Calculated properties

## amorphous InGaZnO4 of low density (5.53 g/cm³), O atom (bonded to 2 In, 1 Ga and 1 Zn; 3.26 Å from the defect) at interstitial H (charge -1; as a hydroxyl; nearest metals Ga at 2.4 Å, In at 2.8 Å, In at 2.8 Å, Ga at 2.9 Å and Zn at 2.9 Å)
LAK on r²SCAN geometries results
remark: such values missed their lab check; a learned potential made the glass; it may ionize in a larger cell; metals trap two of the electrons, and in HSE06 such forms are almost never as stable as charge +1; includes a lasting rearrangement of the glass
C_Q (e²qQ/h) of ¹⁷O: -1.94 MHz

## α-cristobalite SiO2(101) with 4.9 single silanols per nm², Cl atom (bonded to Mo; one of 4 alike) of intact adsorbed MoOCl4, coverage 0.61 per nm²
r²SCAN ΔSCF on r²SCAN+rVV10 geometries results
remark: not checked against measurements
Cl 2p3/2 binding energy shift relative to Cl bonded to Mo in gas-phase MoOCl$_{4}$: -1.05 eV
Cl 2p3/2 initial-state shift vs. Mo-bound Cl in MoOCl$_{4}$(g): -0.35 eV
final-state term of ΔBE(Cl 2p3/2) vs. gas-phase MoOCl$_{4}$ (reference Cl bonded to Mo): -0.70 eV